{"formula": "Nb2Al3", "sg": "C2/m", "case": "(001) surface, 14.3 Å film", "xc": "optB86b-vdW", "electronic DOS in a window of about ±0.2 eV centered on the Fermi energy [states/eV per atom]": 0.776}
{"formula": "Hf3VAl2C2", "sg": "P3m1", "case": "(11-20) surface plane, 7.9 Å film", "xc": "r2SCAN", "remark": "doubtful", "electronic DOS in a window of about ±0.2 eV centered on the Fermi energy [states/eV per atom]": 0.463, "spin polarisation in the vicinity of the Fermi level [%]": 2.43, "largest local magnetic moment (spin contribution) [μB]": 1.329}
{"formula": "Mn2Fe2Co", "sg": "R3m", "case": "(11-20) surface, 3.6 Å film", "xc": "r2SCAN", "electronic DOS in a window of about ±0.2 eV centered on the Fermi energy [states/eV per atom]": 0.642, "spin polarisation in the vicinity of the Fermi level [%]": -46.43, "largest local magnetic moment (spin contribution) [μB]": 4.167}
{"formula": "RhCo2Ni2Al5", "sg": "P4/mmm", "case": "(110) surface plane, 4.0 Å film", "xc": "PBEsol", "electronic DOS in a window of about ±0.2 eV centered on the Fermi energy [states/eV per atom]": 0.901, "spin polarisation in the vicinity of the Fermi level [%]": -27.45, "largest local magnetic moment (spin contribution) [μB]": 0.576}
{"formula": "Sc5Pd4Al", "sg": "P4/mmm", "case": "(101) surface plane, 9.7 Å film", "xc": "WC", "electronic DOS in a window of about ±0.2 eV centered on the Fermi energy [states/eV per atom]": 0.800}
{"formula": "MgRuAs", "sg": "P-62m", "case": "(10-10) surface plane, 11.6 Å film", "xc": "HSE06", "electronic DOS in a window of about ±0.2 eV centered on the Fermi energy [states/eV per atom]": 0.420}
{"formula": "Pt2Au2Cu3", "sg": "P-1", "case": "(001) surface plane, 12.3 Å film", "xc": "PBEsol", "electronic DOS in a window of about ±0.2 eV centered on the Fermi energy [states/eV per atom]": 0.475}
{"formula": "MgHfZrZn", "sg": "P4mm", "case": "(110) surface plane, 6.5 Å film", "xc": "HISS+SOC", "electronic DOS in a window of about ±0.2 eV centered on the Fermi energy [states/eV per atom]": 0.768}
{"formula": "Cs2TcBr6", "sg": "Fm-3m", "xc": "PBEsol", "remark": "doubtful: the average over energy may be far from the value at the Fermi level itself, and can even change the other way", "electronic DOS in a window of about ±0.2 eV centered on the Fermi energy [states/eV per atom]": 1.389}
{"formula": "SrAuIn", "sg": "Pnma", "case": "(100) surface plane, 15.3 Å film", "xc": "HSE12s", "electronic DOS in a window of about ±0.2 eV centered on the Fermi energy [states/eV per atom]": 0.509}
{"formula": "Au6Ag2Ge", "sg": "Cmmm", "case": "(010) surface, 14.1 Å film", "xc": "HISS", "electronic DOS in a window of about ±0.2 eV centered on the Fermi energy [states/eV per atom]": 0.290}
{"formula": "Ag2Cu7", "sg": "P-31m", "case": "(11-20) surface plane, 9.1 Å film", "xc": "r2SCAN+D3(BJ)-ATM", "electronic DOS in a window of about ±0.2 eV centered on the Fermi energy [states/eV per atom]": 0.306}
{"formula": "Ga2Al3O8", "sg": "C2/m", "case": "(100) surface plane, 9.0 Å film", "xc": "PBEsol", "electronic DOS in a window of about ±0.2 eV centered on the Fermi energy [states/eV per atom]": 0.607}
{"formula": "MgSc4PdCu2", "sg": "R-3m", "case": "(11-20) surface plane, 7.0 Å film", "xc": "r2SCAN+D3(BJ)", "electronic DOS in a window of about ±0.2 eV centered on the Fermi energy [states/eV per atom]": 0.998}
{"formula": "CaMgGa2Al", "case": "(100) thin film, about 11 Å thick, with In for the outermost Al", "xc": "r2SCAN", "electronic DOS in a window of about ±0.2 eV centered on the Fermi energy [states/eV per atom]": 0.377}
{"formula": "BaAuGa2", "sg": "Cmcm", "case": "(001) surface plane, 7.2 Å film", "xc": "r2SCAN", "electronic DOS in a window of about ±0.2 eV centered on the Fermi energy [states/eV per atom]": 0.498}